r2SCAN molecular dynamics predicts that the recoil ejection of Hf from the surface of (001) surface of aminated monoclinic HfO2 with bridge-bonded NH2 (3.8 nm⁻²) and bridge-bonded OH (3.8 nm⁻²) (kick along the outward normal to the Hf atom, which has 5 Hf-O and 1 Hf-N bonds to the surface and lies 2.15 Å below the highest atom, 1.06 nm² cell at 0 K, one trajectory after a recoil of 12.29 eV, the departing fragment being the kicked atoms with any ligands that hung on them, less any that have broken away) (remark: may be off, as the trajectory didn't conserve energy well) has a kinetic energy of the departing fragment along the normal (at 206.8 fs) of 0.81 eV, a kinetic energy of the departing fragment along the normal (at 260.8 fs) of 0.71 eV, a kinetic energy of the departing fragment along the normal (at 325.3 fs) of 0.55 eV, a kinetic energy of the departing fragment along the normal (at 394.3 fs) of 0.68 eV, a kinetic energy of the departing fragment along the normal (at 454.3 fs) of 0.56 eV and a kinetic energy of the departing fragment along the normal (at 515.8 fs) of 0.64 eV.

r²SCAN predicts that In on Ge's site at the Lomer edge dislocation in Ge [Fd-3m] (Burgers vector 1/2⟨110⟩, line along ⟨110⟩, glide plane (001), core structure: 5/7 ring, one defect per 16.1 Å of line) (remark: the crystal between the cell's cores is strongly sheared) has a distance from In to its nearest atom (at the core, charge -1) of 2.65 Å, a Löwdin charge of In (at the core, charge -1) of 0.09 e, a distance of its best site from the core's centre (charge -1) of 2.8 Å and an excess Voronoi volume of its best site in the clean core (charge -1) of 22.3 %.

G0W0@ωB97X-D3(BJ)//ωB97X-D3(BJ) gives gaseous Ni(CO)3(NCMe) (name: (acetonitrile)tricarbonylnickel) (remark: not checked against measurements) a binding energy of occupied level 13 (counted from the highest, with levels of like energy grouped) of 29.6 eV and a binding energy of occupied level 14 (counted from the highest, with levels of like energy grouped) of 34.2 eV.

HSE06+rVV10 on r2SCAN+rVV10 geometries predicts that one V atom on an unsupported 1H-MoS2 monolayer in which a single Mo is replaced with Re (remark: not checked against measurements; a trap on the path costs more to leave; assumes that the spin changes freely) has a barrier to pass through the sheet from where it lands of 1.09 eV.

HSE06 on r2SCAN geometries predicts that an O atom (bonded to 1 Ga and 3 Zn at 1.81 to 2.28 Å) in a-Ga-Zn-O (cation ratio Ga:Zn = 1:1) (quenched, defect-free, sample ID 6) (remark: such values missed their lab check; a learned potential made the glass; the sign means little, as η is near 1) has a quadrupole coupling C_Q of ¹⁷O of -4.41 MHz.

HSE06 predicts that polar o-phase HfO2 (Pca2_1) doped with Ca on 3.12% of cation sites, with 1.56% of the O sites vacant for charge compensation and a further 1.56% vacant uncompensated (no applied stress, one SQS realization with cell contents Hf31CaO62) (remark: not checked against measurements) has a mean static permittivity (at fixed strain) of 20.9, a mean optical permittivity of 4.50, a static permittivity along the long axis a (at fixed strain) of 18.4, a static permittivity along b (at fixed strain) of 22.1 and a static permittivity along the polar axis c (at fixed strain) of 22.1.

rev-vdW-DF2 predicts that H2 adsorbed on Ir(211) precovered with 9.1 H per nm² (1.09 nm² cell) has a net Bader charge on the adsorbate of -0.01 e, a work function change on adsorption of -0.02 eV and a highest harmonic wavenumber of the adsorbate of 4251 cm-1.

LAK on r2SCAN geometries predicts that a Zn atom (bonded to 4 O; 3.61 Å from the defect) at interstitial H (charge -1; as H on metal; nearest metals Ga at 1.6 Å, Zn at 1.9 Å, Zn at 3.1 Å, In at 3.2 Å and In at 3.3 Å) in amorphous In-Ga-Zn-O (In:Ga:Zn = 2:1:3) (remark: such values missed their lab check; a learned potential made the glass; usually not the lowest form at this charge; includes a lasting rearrangement of the glass) has a quadrupole coupling C_Q of ⁶⁷Zn of 18.7 MHz.

optB88-vdW on rev-vdW-DF2 geometries predicts that an ordered monolayer of the phosphonic acid C11H25O3P (R-PO(OH)2 → RPO3H* + ½ H2, R = undecyl) on unmodified tantalum (110) (areal density 4.35 nm⁻², 1-molecule supercell) (remark: not checked against measurements) has a reaction energy per molecule (from the uncoated surface and the gas, negative if favourable) of -4.41 eV.

r2SCAN with HSE06 band edges predicts that the W_Zn defect in zinc-blende ZnS (remark: a further charge may be stable) has a lowest stable charge of 0.00 e.

RPBE gives a single Al adatom on Al(111) with Mn in a quarter of its top layer (remark: the same calculation in r2SCAN+rVV10 missed its lab check on metal adatoms; the adatom is metastable, as it's lower once it enters or rearranges the surface; the adatom is partly embedded, or the surface buckles under it; the added element's arrangement is assumed) an adsorption energy from the free atom (negative if bound) of -2.732 eV.

r²SCAN predicts that the Re_Ga defect in β-gallium oxide [C2/m, #12] (q = +4, 4-fold coordinated Ga site, host Ga–O bond lengths 1.84–1.87 Å) (remark: such values missed their lab check, which had only other elements) has an initial-state Ga 2p binding-energy shift from the perfect crystal (mean over 2 atoms 3.0 Å from the defect's centre) of 1.58 eV, an initial-state Ga 2p binding-energy shift from the perfect crystal (one atom 3.3 Å from the defect's centre, the lower in value of 2 sorts there) of 1.22 eV, an initial-state Ga 2p binding-energy shift from the perfect crystal (mean over 2 atoms 3.3 Å from the defect's centre, the higher in value of 2 sorts there) of 1.55 eV and an initial-state Ga 2p binding-energy shift from the perfect crystal (one atom 3.7 Å from the defect's centre) of 1.49 eV.

RPBE predicts that diffusion of Ru along the Mo(110)–TiN(111) coincidence boundary, TiN being Ti-terminated (14:13 lattice match, 0.8° rotation, strains of 0.2% and -2.7% in TiN) (remark: the same calculation in r2SCAN missed its lab check; an idealized interface; may depend on the cell's width) has an activation energy in the easiest direction minus the bulk's of 0.11 eV and an activation energy in the easiest direction minus the bulk's, plus the segregation energy of -0.48 eV.

PBEsol ΔSCF on r2SCAN+rVV10 geometries gives a surface O atom (bonded to 3 La, and to Si of the adsorbate; 0.1 Å below the adsorbate-free surface's top heavy atom) beside reacted SiH2I2 (split into H2ISi (on O) and I (on La)) on hydroxylated hexagonal La2O3(0001) (10.0 OH/nm²) (0.83 nm⁻² coverage) (remark: its lab check passed, but had no case like this; one of several forms of this termination; the surface is metastable, as it has a lower form; other products may be lower; a little less sure, as it converged slowly) a core-level O 1s binding energy (from the vacuum level of the adsorbate-free surface, calibrated to one measured line) of 534.00 eV.

HISS gives V_O with NH added, near the amorphous La2O3/amorphous SiO2 interface (z = 0.5 Å into amorphous La2O3, with z = 0 at interface 1) (remark: one site in one model; a metastable level in HSE06; the passivant doesn't stay bonded at the defect; includes a wider rearrangement of the stack; involves a charge at which the stack's own anions bond to each other; an unsure charge correction; its depth differs with its charge; the same calculation in HSE06 missed its lab check) a transition level above valence band of amorphous La2O3 (+5/+4) of 2.26 eV.

r²SCAN predicts that interstitial H in amorphous In-Mg-O with an In/Mg atomic ratio of 5/1 (q = -1, d(H–In) = 1.79 Å, d_min(H···O) = 2.32 Å) (remark: a learned potential made the glass; this method's wavenumbers just missed their lab check) has a highest harmonic wavenumber of H of 1585 cm-1 and a Bader charge of H of -0.43 e.

HSE06 on r2SCAN geometries predicts that an O atom (bonded to 2 In and 2 Ga; 2.99 Å from the defect) at interstitial H (charge -1; as H on metal; nearest metals Ga at 1.8 Å, In at 1.9 Å, Ga at 2.5 Å, Ga at 2.9 Å and Ga at 3.1 Å) in a-In-Ga-O (cation ratio In:Ga = 2:1) (remark: such values missed their lab check; a learned potential made the glass; usually not the lowest form at this charge; the sign means little, as η is near 1) has a quadrupole coupling C_Q of ¹⁷O of -1.31 MHz.

r²SCAN gives a Ga atom (bonded to 5 O; 2.43 Å from the defect) at interstitial H (charge -1; as a hydroxyl; nearest metals Ga at 2.4 Å, In at 2.6 Å, Ga at 2.6 Å, Ga at 2.9 Å and In at 3.2 Å) in a-In-Ga-O (cation ratio In:Ga = 1:5) (remark: such values missed their lab check; a learned potential made the glass; metals trap two of the electrons, and in HSE06 such forms are almost never as stable as charge +1; includes a lasting rearrangement of the glass) a quadrupole coupling C_Q of ⁷¹Ga of 11.8 MHz and a field-gradient asymmetry η of 0.77.

r2SCAN+rVV10 gives the band of the symmetric Rh-C stretch of CH2 bonded to C and two Rh (mixed with the skeletal bend at CH2 bonded to C and two Rh; skeletal bend at Rh bonded to C and 9 Rh; one mode per cell) at the reacting site before the step Et* + H* → C2H6 (earlier: C2H6 dissociates at a bond to H) on Rh(111) (clean) (cell covering 1.0 square nanometres) a mean length of the stretching bonds of 2.129 Å, a Cartesian force constant between the bond's two atoms (along the bond) of 5.0 eV/Å² and a share of the named motion in the band of 54 %.

RPBE + harmonic transition-state theory on rescaled r2SCAN geometries and vibrations gives I migration by the interstitial mechanism in TiAl3 [I4/mmm] (at rest I takes a site of Al and pushes that atom out, in the slowest direction, nearly isotropic) (remark: not checked against measurements; the lowest interstitial has a host atom off its site, which may take a high barrier to reach; a lower, broken-up form of the interstitial isn't counted; the small cell strains the saddle, raising its energy; one saddle of the network is mostly a move of host atoms, with an assumed prefactor; a lower path may have been missed; most of the impurity would be trapped at vacancies, so a measured diffusivity would be lower; reaching this path from the most stable site may cost more) a log10 of the diffusivity in m²/s (100 °C) of -35.4, a log10 of the diffusivity in m²/s (400 °C) of -22.7, a log10 of the diffusivity in m²/s (800 °C) of -16.8, an activation energy of diffusion (Arrhenius slope at 400 °C) of 2.11 eV and a log10 of the diffusion prefactor D0 in m²/s (400 °C) of -6.9.

rev-vdW-DF2 gives CH2OH* → CHOH* + H* on Al/Ru-terminated RuAl(110) (remark: this method missed its lab check) an activation barrier from the adsorbed reactant of 0.07 eV.

G0W0@ωB97X-D3(BJ)//ωB97X-D3(BJ) predicts that gaseous AlBr3(C2H4) (name: tribromo(ethylene)aluminium) (remark: not checked against measurements) has a binding energy of occupied level 2 (counted from the highest, with levels of like energy grouped) of 10.8 eV, a binding energy of occupied level 3 (counted from the highest, with levels of like energy grouped) of 10.9 eV, a binding energy of occupied level 4 (counted from the highest, with levels of like energy grouped) of 11.1 eV, a binding energy of occupied level 5 (counted from the highest, with levels of like energy grouped) of 12.4 eV, a binding energy of occupied level 6 (counted from the highest, with levels of like energy grouped) of 12.8 eV and a binding energy of occupied level 7 (counted from the highest, with levels of like energy grouped) of 14.6 eV.

r²SCAN gives Cd diffusion via vacancies in Mo (molybdenum) [Im-3m, #229] (substitutional on the Mo site, paired with V_Mo) (remark: not checked against measurements) a migration barrier (in all three dimensions) of 1.47 eV, a top of the highest hop in which the guest moves (above the lowest guest-vacancy pair) of 0.54 eV and a solute-vacancy binding energy (positive if they attract) of 0.54 eV.

harmonic transition-state theory on RPBE//rev-vdW-DF2 predicts that the reaction SiH3CH3* → CH3* + SiH3* on Ni-terminated δ-Ni2Si(100) (axes b < a < c) precovered with 13.4 Si per nm² (1.05 nm² of surface per periodic cell) (remark: the surface itself rearranges) has a log10 of the backward rate constant in s⁻¹ (300 °C, per site at unit coverages) of -14.0 and a log10 of the reaction probability per collision from the gas (300 °C) of -19.9.